First-principles data

1. Ag2HgGeSe2Te2 (Fmm2), (110) face, t_film = 15.3 Å: LDA ionization potential 5.3 eV
2. RbSnCl3 (P21/m), (100) face, t_film = 16.5 Å: HSEsol ionization potential 6.5 eV
3. CrBr2 (P42/mnm), (001) face, t_film = 9.4 Å: TM ionization potential 4.9 eV
4. KBiSTe (R3m), (11-20) face, t_film = 4.3 Å: LDA ionization potential 4.5 eV